r2SCAN gives the point defect V(Si)⁰ (site 3 of 5) in CGe₇Si₅Sn₃ (space group Cm) (48-atom cell, μ_i = μ_i(pure element)) a defect formation energy of 2.9 eV.
AM05 gives the point defect V(Se)⁰ in CuSeY₂ (space group P2₁/m) (32-atom cell, μ_i = μ_i(pure element)) (remark: doubtful: it includes the strain energy of another functional's geometry) a defect formation energy of 4.5 eV.
PBEsol gives the point defect Se(S)⁰ in Ag₂BaGeSSe₃ (space group P1) (32-atom cell, μ_i = μ_i(pure element)) a defect formation energy of 0.2 eV.
rev-vdW-DF2 predicts that a neutral C interstitial in Cu7Zn (space group Fm-3m) (32-atom cell, Cu-rich) (remark: doubtful: it includes the strain energy of another functional's geometry) has a defect formation energy of 2.8 eV.
PBEsol gives the point defect Hᵢ⁰ in Al₂Zn₁₃ (space group R3̄m) (aluminum-rich, 30 atoms/cell) a defect formation energy of 1.2 eV.
PET-OMAD-S (machine-learned potential) gives the point defect V(N)⁰ (next to 4 Al) in Al₄As₃Ga₂N₃ (space group P3m1) (36-atom cell, μ_i = μ_i(pure element)) a defect formation energy of 3.1 eV.
r²SCAN+D3(BJ)-ATM predicts that a neutral Sc vacancy (site 3 of 3) in YSc3Al4N8 (space group Cm) (64-atom cell, from the pure elements) has a defect formation energy of 9.2 eV.
r2SCAN gives a neutral C vacancy (next to 6 Ta) in HfTa3C2As2 (space group P3m1) (32-atom cell, from the pure elements) a defect formation energy of 2.2 eV.
LDA gives the point defect V(S)⁰ (site 6 of 7) in NbS₇SeW₃ (space group Cm) (24-atom cell, μ_i = μ_i(pure element)) (remark: doubtful: it includes the strain energy of another functional's geometry) a defect formation energy of 3.6 eV.
r²SCAN+D4 predicts that the point defect V(Sr)⁰ (site 1 of 2) in BrIN₂Sr₄ (space group R3̄m) (32-atom cell, μ_i = μ_i(pure element)) (remark: doubtful: it includes the strain energy of another functional's geometry) has a defect formation energy of 4.5 eV.
PBEsol gives the point defect Cu(Co)⁰ in Ag₃Co₂CuSn₂ (space group R3̄m) (32-atom cell, μ_i = μ_i(pure element)) a defect formation energy of -0.3 eV.
SevenNet-l3i5 (machine-learned potential) predicts that the point defect V(B)⁰ (site 1 of 2) in B₂Ba₂ClO₆Yb (space group P2₁/m) (48-atom cell, μ_i = μ_i(pure element)) has a defect formation energy of 7.9 eV.